Calculated properties

| formula | space group | system | functional | remark | result |
|---|---|---|---|---|---|
| Mo2SbS2 | P21/m | -1% biaxial strain in the (001) plane | PBEsol | - | calculated bandgap energy 0.0 eV |
| Ag1 Te1 Tl1 | No. 62 | - | PBEsol | - | Debye temperature derived from elastic moduli 129.3 K |
| CoGa2O4 | Fd-3m | +2% uniaxial strain along [110], other dimensions held | PBE | - | highest spin moment of any atom 2.545 Bohr magnetons; ΔE vs. the undeformed cell 3.446 meV atom⁻¹; tension-positive uniaxial stress 5.421 GPa |
| WSbBi | Pmn21 | - | PET-OMAD-S (machine-learned potential) | doubtful: it relaxed to a cell whose proportions differ from the given one's by over 8% | isotropic shear modulus μ (Hill approximation) 48.78 GPa; VRH-averaged elastic modulus E 126.5 GPa |